Formula, Symmetry, Case, Functional, Remark, Result
rock salt MgO, -, "Nb_Mg defect, doped with 12.5% niobium", DFT-PBEsol, -, M_tot per cell 2.984 μ_B; highest spin moment of any atom 1.588 μ_B
Ba3Y4O9, R3, "Au substituting for Y (site 2 of 4), 1 in 8", r2SCAN+D3(BJ)-ATM, doubtful: the cell's symmetry or starting geometry may have kept it from a lower structure, M_tot per cell 2 μ_B; highest spin moment of any atom 0.736 μ_B
InGaSeTe, -, "Pb_In defect in a sheet, sublattice concentration 1/9", DFT-PBEsol, doubtful, M_tot per cell 0.500 μ_B; highest spin moment of any atom 0.079 μ_B
Na3BS3, C2/c, "neutral B vacancy, 28-atom cell", DFT-r2SCAN, doubtful, M_tot per cell 0.500 μ_B; highest spin moment of any atom 0.196 μ_B
1T-HfSe2, P-3m1, "Mo substituting for Hf, 1 in 9", DFT (LDA), "doubtful: the moment doesn't fit the electron count, so bands are partly filled on this k-mesh", M_tot per cell 0.803 μ_B; highest spin moment of any atom 0.532 μ_B
ScInN2, P-4m2, "C_N defect, sublattice concentration 1/16", DFT-r2SCAN, -, M_tot per cell 1 μ_B
MnFe2Al, I4/mmm, "Mg_Mn defect, sublattice concentration 1/8", N12, "doubtful: the moment doesn't fit the electron count, so bands are partly filled on this k-mesh", M_tot per cell 1.161 μ_B; highest spin moment of any atom 2.054 μ_B
Mg3BN3, P4/mmm, "Cu_Mg defect (5-fold site), sublattice concentration 1/24", DFT-PBEsol, doubtful, M_tot per cell 0.333 μ_B; highest spin moment of any atom 0.152 μ_B
m-LaVO4, -, "Ce_La defect, sublattice concentration 1/4", PBEsol+SOC, -, M_tot per cell 0.926 μ_B; highest spin moment of any atom 0.817 μ_B; magnitude of the largest atomic orbital magnetic moment 0.634 μ_B
MnCu2In, Fm-3m, "Ti substituting for Mn, 1 in 8", r2SCAN+rVV10, doubtful, M_tot per cell 28.95 μ_B
Ga2Te5, I4/m, "Ta substituting for Ga, 1 in 8", DFT-PBEsol, "doubtful: the moment doesn't fit the electron count, so bands are partly filled on this k-mesh", M_tot per cell 1.835 μ_B; highest spin moment of any atom 0.844 μ_B
In5P2Sb3, Cm, "Pb_In defect (site 3 of 5), sublattice concentration 1/15", DFT-r2SCAN, doubtful, M_tot per cell 0.285 μ_B; highest spin moment of any atom 0.048 μ_B